Simulation summary

1. BaSrY4O8 (space group Pmc2_1): r2SCAN distance to the next valence band 0.00 eV
2. LaMg3Rh (space group P2_1/m): r2SCAN plasma frequency 2.86 eV, rms Fermi velocity 4.03 ×10⁵ m/s, resistivity times mean free path 25.8 ×10⁻¹⁶ Ω m², lowest plasma frequency 2.56 eV, highest plasma frequency 3.25 eV, resistivity times mean free path along best axis 20.6 ×10⁻¹⁶ Ω m²